Formula  System  Method  Remark  Result
an antiparallel bilayer of HfSe2 with its upper layer shifted 5/12 of the cell's long diagonal from AbC CbA stacking  at +2% biaxial strain, sites lettered from the bottom, anions in capitals, AbC AcB is at 1/3  r²SCAN+rVV10  not checked against measurements  energy relative to AbC AcB stacking 7.77 meV per unit cell; interlayer spacing between the facing atomic planes 3.250 Å; electrostatic potential step (vacuum above minus below) 32.0 mV
bilayer SnS2 in the antiparallel AbC CbA configuration  at +4% biaxial strain, sites lettered from the bottom, anions in capitals  HSE06-D3(BJ) on r²SCAN+rVV10 geometries  not checked against measurements; sensitive to the layer spacing, which this method didn't relax  energy relative to AbC AcB stacking 131.53 meV per unit cell
an antiparallel bilayer of PtS2 midway between AbC AcB and AbC BaC stacking  at -2% biaxial strain, sites lettered from the bottom, anions in capitals  optB86b-vdW  not checked against measurements; sensitive to the choice of valence shells  energy relative to AbC AcB stacking 21.73 meV per unit cell; interlayer spacing between the facing atomic planes 3.017 Å
antiparallel bilayer of PtSe2 on ZrS2 in AbC CbA stacking  sites lettered from the bottom, anions in capitals, strained to a common lattice  DFT (LDA)  not checked against measurements  energy relative to AbC AcB stacking 70.49 meV per unit cell; interlayer spacing between the facing atomic planes 3.436 Å; electrostatic potential step (vacuum above minus below) 330.7 mV